{"compound": "a-SiO2 (4.1 OH/nm²)", "system": "band of the O-H stretch of weakly hydrogen-bonded OH bonded to Si (one mode per cell) at the reacting site after the step O-H* + SiCl4 → O-SiCl3* + HCl, cell covering 1.5 square nanometres", "method": "rev-vdW-DF2", "remark": "such values missed their lab check in r2SCAN+rVV10; one small patch, and a learned potential made the glass; the product may have lower forms", "harmonic frequency [cm^-1]": 3558}
{"compound": "(110) surface of silicon covered by chlorine atoms", "system": "band of the symmetric Si-Cl stretch of Cl bonded to Si (one mode per cell) at the reacting site after the step SiCl2(g) + Cl* → SiCl3* (at a surface Si atom), cell covering 1.3 square nanometres", "method": "DFT (PBEsol)", "remark": "the product may have lower forms", "harmonic frequency [cm^-1]": 494}